Calculated properties

## GaMoNbTi (P4mm)
r2SCAN+rVV10 results
formation energy from the elements: -0.4 eV atom⁻¹